Calculated properties

At the DFT (PBE) level, spinel magnesium gallium oxide [Fd-3m] shows an E_f of -2.13 eV/atom.